Calculated properties

* BaSrPt2As2 in P-3m1: HSE06 hybrid DFT average DOS within approximately ±0.2 eV of the Fermi level 0.611 states/eV per atom
* Na2PdO2 in R-3m: r2SCAN+rVV10 average DOS within approximately ±0.2 eV of the Fermi level 0.512 states/eV per atom
* Ti2NbNi in P4/mmm: DFT-LDA average DOS within approximately ±0.2 eV of the Fermi level 1.003 states/eV per atom, average Fermi velocity 3.197 10⁵ m/s
* In2BNAs2 in Cm: DFT (PBEsol) average DOS within approximately ±0.2 eV of the Fermi level 0.105 states/eV per atom, VRH shear modulus G 41.77 GPa, Young's modulus E in the Hill approximation 108.4 GPa, Poisson's ratio ν_H in the Hill approximation 0.297, polycrystalline P-wave velocity 4.871 km/s, shear sound speed (polycrystalline) 2.617 km/s
* Au2Ag in I4/mmm: HSE06 hybrid DFT average DOS within approximately ±0.2 eV of the Fermi level 0.242 states/eV per atom, average Fermi velocity 13.38 10⁵ m/s
* germanium phosphide in R3m, on the lattice of SiP: r2SCAN+D3(BJ) average DOS within approximately ±0.2 eV of the Fermi level 0.020 states/eV per atom
* AgIrCu in P4/nmm: HISS+SOC average DOS within approximately ±0.2 eV of the Fermi level 0.270 states/eV per atom
* LaRuBN in P4/nmm: r2SCAN+rVV10 average DOS within approximately ±0.2 eV of the Fermi level 0.415 states/eV per atom